According to TASK, regular silicon-silicon bond near the interface of SiO2 on Si(001) (0.2 angstroms inside the SiO2 (amorphous) from interface 2) (remark: one site in one model; shallow levels aren't counted) has a stable defect charge state q from VBM to CBM of Si of 0.00 e.